In experiments on ErIr4B4 (CeCo4B4 type, P42/nmc), the band gap is 0 eV (a metal, no gap).
Task: estimate the PBE result for ErIr4B4 (space group P42/n, No. 86) (remark: 4f levels left out).
Answer: calculated band gap 0.00 eV

Q: What does HSE06 give for CaBi2Te4 (space group R-3m, No. 166)?
A: The calculated least direct gap is 1.24 eV.

Q: What does r²SCAN give for Ba4TiSnO8 (space group Cmmm, No. 65)?
A: The density is 6.32 g/cm³, the energy above competing phases is 8 meV/atom and the cohesive energy is 5.71 eV/atom.

Measurements on BPO4 (I-4) find a density of 2.807 g/cm³ (tetragonal, X-ray density, hydrothermally grown).
Task: estimate the r²SCAN result for cristobalite-like BPO4.
Answer: density 2.79 g/cm³, energy above competing phases -180 meV/atom and cohesive energy 5.94 eV/atom